First-principles data

interstitial O in amorphous In-Ga-O with an In/Ga atomic ratio of 1/5, EF at the CBM, referenced to ½O2 | r2SCAN (remark: a learned potential made the glass; not checked against measurements, and a related check on crystals missed) | standard deviation over sites of the formation energy (charge 0) 0.17 eV | standard deviation over sites of the formation energy (charge -2) 0.34 eV